| formula | space group | functional | real part of the dielectric constant at a wavelength of 633 nm | ε2 at 633 nm |
|---|---|---|---|---|
| LaNi₅P₂ | Immm, orthorhombic | DFT (r2SCAN) | -1.5 | 15 |
| YNi₄ZnAl₂ | R3̄m, rhombohedral | DFT (r2SCAN) | -8.6 | 14 |
| Zr₃Pd₂Zn₉ | Immm, orthorhombic | DFT (r2SCAN) | -4.7 | 17 |
| Ca₂Ni₂Zn₃ | C2/m, monoclinic | DFT (r2SCAN) | -6.2 | 11 |
| MoPt₁₄Cu | P4/mmm, tetragonal | DFT (r2SCAN) | -25 | 27 |
| SrMg₃Cu | P2₁/m, monoclinic | DFT (r2SCAN) | -16 | 13 |
| Sr₃Mg₂Zn | P4/mmm, tetragonal | DFT (r2SCAN) | -5.8 | 12 |
| Sc2TiPd9 | P4/mmm | DFT (r2SCAN) | 6.5 | 34 |
| Ho₃Os | Pnma, orthorhombic | DFT (r2SCAN) | 3.7 | 21 |
| La₂CuGe₃ | P6̄m2, hexagonal | DFT (r2SCAN) | -0.97 | 25 |
| BaCuZn | C2/m, monoclinic | DFT (r2SCAN) | -7.7 | 13 |
| WNi₆Rh | I4/mmm, tetragonal | DFT (r2SCAN) | -8.2 | 35 |